Simulation summary

- GaAl3P4 in P-43m, La on Al's site, an ordered alloy: HSE (remark: this charge state isn't settled) distance from the La atom to its nearest neighbour, P (charge +1) 2.73 Å, displacement of the La atom from the lattice site (charge +1) 0.58 Å, distance from the La atom to its nearest neighbour, P (charge 0) 2.75 Å, displacement of the La atom from the lattice site (charge 0) 0.08 Å